Calculated properties

crystal	space group	case	theory	remark	result
V_O–H complex near the Ge(001)/HfO2 interface	-	0.4 Å into the amorphous HfO2 from interface 1, the upper (001) face of germanium against HfO2	TASK	one site in one model; a metastable level in HSE06; includes a wider rearrangement of the stack; the same calculation in HSE06 missed its lab check	transition level above valence band of Ge (+3/+2) 0.21 eV
Ge_Hf near the a-HfO2/a-SiO2 interface	-	within a-HfO2, 0.1 Å beyond interface 2, first shell of 7 O	TASK	one site in one model; not converged with the cell's size; the same calculation in HSE06 missed its lab check	effective correlation energy U (charge 0) 3.87 eV
amorphous In-Ga-Zn oxide (In:Ga:Zn = 2:3:1)	-	Ga atom (neighbours O at 1.80, 1.88 and 1.92 Å; H at 1.63 Å; nearest metal In at 2.97 Å; 1.63 Å from the defect) at interstitial H (charge -1; as H on metal; nearest metals Ga at 1.6 Å, In at 2.0 Å, Zn at 3.0 Å, Ga at 3.1 Å and In at 3.5 Å)	r2SCAN meta-GGA	such values missed their lab check; a learned potential made the glass; usually not the lowest form at this charge; includes a lasting rearrangement of the glass	quadrupole coupling C_Q of ⁷¹Ga 24.0 MHz; field-gradient asymmetry η 0.74
an extra La atom in amorphous Zr41Si11N48	-	relaxed from the largest voids, mean over sites	RPBE on r2SCAN geometries	not checked against measurements; a learned potential made the glass; an estimate, as the glass settled further at some sites	solution energy (against bulk La) -0.35 eV
a 6-atom Re cluster on bare GaAs(110)	-	unreacted with the surface	HSE06+D3(BJ)//r2SCAN+rVV10	the same calculation in r2SCAN+rVV10 missed its lab check; may include a change of the surface itself; a larger cell may hold a lower, longer shape; rests on an intact structure that is metastable against reacting with the surface; the flat form isn't level	energy of the heaped or upright form less the flat-lying form -2.22 eV
substitutional Rh replacing one Ti atom at a depth of 2.2 Å beneath the TiN(100) surface	-	-	RPBE on rescaled rev-vdW-DF2 geometries	the same calculation in rev-vdW-DF2 missed its lab check on pure metals	substitution energy (Rh taken from solid Rh, Ti returned to solid Ti) 5.11 eV; segregation energy (from the like site 4.2 Å deep, negative if this site is favored) -0.37 eV
CuAl2	I4/mcm	randomly placed Ge atoms on Al sites, 11.9 per 100 lattice sites, or 18% of the Al sites	r2SCAN on PBEsol geometries	-	rough share of the projected density of states at the Fermi level (on Cu) 50 %; rough share of the projected density of states at the Fermi level (on Al) 34 %; rough share of the projected density of states at the Fermi level (on Ge) 16 %
a-In-Zn-O (cation ratio In:Zn = 1:2)	-	O atom (bonded to 4 Zn; 3.28 Å from the defect) at an O vacancy (charge +2; the missing O was bonded to 2 In and 2 Zn; nearest metals Zn at 2.3 Å, Zn at 2.3 Å, In at 2.7 Å, In at 3.0 Å and Zn at 3.0 Å)	r2SCAN meta-GGA	such values missed their lab check; a learned potential made the glass	quadrupole coupling C_Q of ¹⁷O -3.25 MHz; field-gradient asymmetry η 0.79
interstitial O near the Al2O3–GaAs(001) interface (Ga-terminated GaAs)	-	0.5 Å into the GaAs from interface 2, the lower cation-terminated (001) face of GaAs against Al2O3, bonded to 1 As + 1 Ga at charge 0, bonded to 1 Al + 2 Ga at charge -2	r2SCAN meta-GGA	one site in one model; a metastable level in HSE06; its depth differs with its charge; the same calculation in HSE06 missed its lab check	transition level above valence band of GaAs (-1/-2) 0.07 eV
rutile GeO2	P42/mnm	Mn on Ge's site, net spin 3 μB at charge 0 and 4 μB at charge -1	HISS + one-dimensional multiphonon theory with HSE06 coupling	other routes probably dominate; such values missed their lab check badly, and real capture can be far faster	direct multiphonon capture cross-section at 300 K (hole capture at charge -1) 5.7e-24 cm²
precursor complex in the gas-phase ligand metathesis of CoCl2 with SiH(CH3)3 giving CoHCl and SiCl(CH3)3	-	on the quartet potential energy surface	ωB97X-D3(BJ)	-	Si-Cl distance (bond that the reaction forms) 3.80 Å; Si-Cl Mayer bond order (bond that the reaction forms) 0.00
ordered Mg0.75Cd0.25Te	P-43m	Ru atom occupying a Mg lattice site (Ru_Mg), chemically ordered alloy	r2SCAN+rVV10	this charge state isn't settled	distance from the Ru atom to its nearest neighbour, Te (charge 0) 2.72 Å; displacement of the Ru atom from the lattice site (charge 0) 0.00 Å
orthorhombic Sb2Se3	-	Bi atom occupying a Se lattice site (Bi_Se), 4c site, 3-fold coordinated by antimony, average site–Sb distance 2.87 Å	HSE06 hybrid DFT	a lower state may be missing; not checked against measurements	highest stable charge 1 e
β-Si3N4	-	vacancy–Ti defect pair (v_N–Ti_Si), charge +3, on the N site with 3 Si at 1.73 Å, atom: Ti with 4 N at 1.85 to 2.27 Å, part of the defect	r2SCAN ΔSCF	such values missed their lab check, which had only other elements	initial-state part of the Ti 2p shift (relative to Ti on Si's site at charge 0) 2.20 eV
CH3OH* dissociation into CH3* and OH* on the Al/Ru-terminated RuAl(110) surface	-	-	r2SCAN+rVV10//rev-vdW-DF2	not checked against measurements; the slab's lower magnetic state isn't used	reaction energy (each species adsorbed separately) -1.15 eV
α-quartz SiO2	-	F–N defect pair (F_i–N_O), total spin moment of 0 μB in the 0 charge state and 1 μB in the -1 charge state	HISS	this method missed its lab check	transition level above valence band (0/-1) 5.16 eV; transition level below conduction band (0/-1) 3.81 eV
iridium (100) surface, bare before adsorption, with 13.6 × 10¹⁴ Br atoms/cm² adsorbed	-	cell area 1.18 nm²	r2SCAN+rVV10	a rebuilt layer, which a real surface needn't reach; from a provisional projection	mean ICOHP of the intact back bonds to Ir before the modification (surface Ir bonded to 1 Br of the added atoms) -1.61 eV; mean ICOHP of the intact back bonds to Ir after the modification (surface Ir bonded to 1 Br of the added atoms) -1.60 eV
the aqueous cleavage of the Si-Ge bond of Si(GeH3)(OH)2-GeH3 (a cluster model of SiGe) by F⁻	-	2 further explicit waters, etchant at 1 mol/L, associative path	ωB97M-V/C-PCM//B3LYP-D4	this method missed its lab check; ωB97M-V's barriers for Ge and SiGe are far above those from measured etch rates	Gibbs energy barrier at 25 °C (largest rise from the reactants or any minimum reached first) 16.4 kJ/mol; log10 of the Eyring rate per bond in s⁻¹ (25 °C, 1 mol/L of etchant) 9.9
Cp2Mg/Mo(110), bare surface	-	molecular adsorption, coverage 0.89 nm⁻²	r2SCAN+rVV10	partly dissociated, with a bond stretched by over 18%	net Bader charge on the adsorbate -1.14 e; work function change on adsorption -1.44 eV
threefold-coordinated In atom (two As neighbors, one O neighbor, one dangling bond) near the HfO2/In-terminated InAs(001) interface	-	0.3 Å into the InAs from interface 1, the upper cation-terminated (001) face of InAs against HfO2, total charge 0, reaction: In• + HCl → In-Cl + H	r2SCAN meta-GGA	one path at one site in one model; not checked against measurements	reaction energy from separated reactants to separated products 1.04 eV
Ti on W's site in free-standing monolayer WSe2 (2H) under 2% biaxial tension	-	-	HSE06 hybrid DFT	the spin is unsure; such sites, shapes and spins missed their lab check	net spin moment (charge +1) 3 μB; net spin moment (charge 0) 2 μB
F occupying the oxygen site in a-InGaZnO4 cooled from the melt at 3 K/ps	-	O site with d(O–Zn) = 1.96 Å, d(O–Ga) = 2.02 Å and d(O–In) = 2.19, 2.26 Å in the defect-free cell, εF at CBM, μ = ½E(F2) and ½E(O2)	r2SCAN meta-GGA	a learned potential made the glass; not checked against measurements; one site in one model	formation energy (charge +1) -1.12 eV
the aqueous cleavage of the Si-H bond of SiH(NH2)2-H (a cluster model of hydrogen-rich nitride or polysilazane) by OH⁻	-	3 further explicit waters, etchant at 1 mol/L, associative path	ωB97M-V/C-PCM//B3LYP-D4	this method missed its lab check; the change with temperature is unreliable	log10 of the Eyring rate per bond in s⁻¹ (80 °C, 1 mol/L of etchant) 2.1
gas-phase electron-impact process YCl3·thf + e⁻ → YCl3⁺ + thf + 2 e⁻	-	thf: tetrahydrofuran	ωB97M-V//ωB97X-D3(BJ)	not checked against measurements	thermochemical threshold energy at 0 K 12.20 eV